We ran r2SCAN with HSE06 band edges on a-HfO₂ covered by Cd₃Lu (remark: a learned potential made the glass; doubtful) and found that its p-type Schottky barrier is 4.396 eV.